First-principles data

| Crystal | Space group | Case | Theory | Remark | Result |
|---|---|---|---|---|---|
| cobalt disilicide | Fm-3m | cubic fluorite, shear plane (001), shear direction [110], all other σij = 0 | DFT-PBEsol | the same calculation in r2SCAN missed its lab check; in r2SCAN an instability sets in before the peak | ideal shear strength (ISS) taken as the first peak in true stress 25.2 GPa |
| indium phosphide | F-43m | ordered alloy with Ga substituting for 1 of 8 In atoms, electrically neutral F-43m cell of In7GaP8, shear loading along [11-2] on (111), fully relaxed apart from the imposed shear | RPBE | not checked against measurements; earlier instabilities weren't tested | ideal shear strength (ISS) taken as the first peak in true stress 4.55 GPa; engineering shear strain γ at the ideal shear strength 38.5 %; Δτ_ideal/τ_ideal(pure host) 3.3 % |
| silica | P3121 | α-quartz type, relaxed shear deformation along [-12-10] on (0001) | RPBE | the same calculation in r2SCAN missed its lab check; the structure may change to another form before the highest stress; the functionals may not fail in the same way; the indices depend on the axes' setting, which may be turned 180° about c from the usual one; in r2SCAN an instability sets in before the peak | ideal shear strength (ISS) taken as the first peak in true stress 15.2 GPa |
| tungsten | Im-3m | sheared along [-1-11] on (112), cell otherwise free to relax | DFT (r2SCAN) | this method missed its lab check | ideal shear strength (ISS) taken as the first peak in true stress 19.0 GPa; normalized ideal shear strength τ_max/G 0.110 |
| silicon | Fd-3m | ordered alloy with Ga substituting for 1 of 16 Si atoms, electrically neutral F-43m cell of Si15Ga, shear loading along [11-2] on (111), fully relaxed apart from the imposed shear | HSE06 on r²SCAN geometries | not checked against measurements; a rough estimate, from a coarse k-mesh; earlier instabilities weren't tested | theoretical shear strength estimated at the r2SCAN peak-stress strain 9.02 GPa |
| NiSi | Pnma | MnP-type structure, axes b < a < c, in shear on (010) along [100], other stresses relaxed | RPBE | the same calculation in r2SCAN missed its lab check; not well converged with the k-mesh, so an early peak may not be real | ideal shear strength (ISS) taken as the first peak in true stress 13.5 GPa |
| GaAs | F-43m | under a constant hydrostatic pressure of 8 GPa, in shear on (111) along [11-2], other stresses relaxed, stress and strain counted from the hydrostatic state | DFT (r2SCAN) | not checked against measurements | ideal shear strength (ISS) taken as the first peak in true stress 5.42 GPa; engineering shear strain γ at the ideal shear strength 28 % |
| AlN | P63mc | ordered alloy with In on 1 of 8 Al sites, wurtzite structure, neutral Al7InN8 cell of symmetry P3m1, in shear on (10-10) along [-12-10], other stresses relaxed | DFT (r2SCAN) | not checked against measurements; earlier instabilities weren't tested | ideal shear strength (ISS) taken as the first peak in true stress 17.9 GPa; engineering shear strain γ at the ideal shear strength 22.3 %; Δτ_ideal/τ_ideal(pure host) -10.1 % |
| lithium tantalate | R3c | LiNbO3-type phase, under pure shear stress on (0001) along [-1100] | HSE06 on r²SCAN geometries | the same calculation in r2SCAN missed its lab check; the functionals may not fail in the same way; in r2SCAN an instability sets in before the peak | theoretical shear strength estimated at the r2SCAN peak-stress strain 12.5 GPa |
| nickel monoaluminide | Pm-3m | (110)[001] shear at a constant hydrostatic pressure of 8 GPa, other stress components relaxed, stress and strain relative to the hydrostatic state | RPBE | not checked against measurements; in r2SCAN an instability sets in before the peak | ideal shear strength (ISS) taken as the first peak in true stress 17.7 GPa; engineering shear strain γ at the ideal shear strength 24.5 % |
| rhodium | Fm-3m | constant hydrostatic P = −2 GPa, (111)[11-2] shear, other σij relaxed, stress and strain referenced to the state under P alone | DFT-PBEsol | not checked against measurements | ideal shear strength (ISS) taken as the first peak in true stress 13.5 GPa; engineering shear strain γ at the ideal shear strength 15.6 % |